DFT results

We ran DFT (r2SCAN) on MgO6SiSm2 (#148) and found that its mean atomic volume is 10.5 Å³/atom.
We ran r2SCAN+rVV10 on monoclinic Cu2SiS3 (Cc) and found that its mean atomic volume is 17.2 Å³/atom.
When zirconium tin sulfide (ZrSnS4) (#164) is calculated with r2SCAN+rVV10, the mean atomic volume is 22.9 Å³/atom.
When PtCu3 (Pm-3m) is calculated with DFT (r2SCAN), the mean atomic volume is 12.5 Å³/atom.